NaNbS$_2$ (P6$_3$/mmc, No. 194), biaxially strained by +3% in the (10$\bar{1}$0) plane, cell otherwise fixed | DFT-PBE (remark: doubtful) | mean electron effective mass: 0.56 electron masses
Zn$_2$Cd$_4$SeTe$_5$ (Pmm2, No. 25), biaxially strained by +2.4% in the (010) plane, cell otherwise fixed | DFT-PBEsol | mean electron effective mass: 0.05 electron masses
CaMgAsI (Pmm2, No. 25) | DFT-PBEsol | mean electron effective mass: 0.20 electron masses
ordered Rb$_{0.5}$Li$_{0.5}$TaO$_3$ (Pmm2, No. 25), -1% uniaxial strain parallel to [100] | DFT-PBE | mean electron effective mass: 0.47 electron masses
ZrGeO$_4$ (P2/c, No. 13) | DFT-PBE (remark: doubtful) | mean electron effective mass: 1.21 electron masses
LaYAl$_2$O$_6$ (I$\bar{4}$2m, No. 121) | DFT-PBE | mean electron effective mass: 0.64 electron masses
CuSbI$_4$ (P2/m, No. 10) | vdW-DF2 | mean electron effective mass: 0.33 electron masses
Ruddlesden-Popper Sr$_2$SnO$_4$ (I4/mmm, No. 139) | mBJ | mean electron effective mass: 0.45 electron masses